First-principles data

BiSb5Te9 (space group Cm), sheet, 2 layers / PBE+D3(BJ) / electron effective mass 0.09 m_e
BaGe (space group Cmcm), Ca replacing Ba, 1 out of 16 / DFT (LDA) / lattice constant a 4.897 Å / lattice constant b 11.79 Å / lattice constant c 4.156 Å / mean distance from the doped site to its 15 nearest neighbours 3.719 Å / change in volume per atom -1.322 %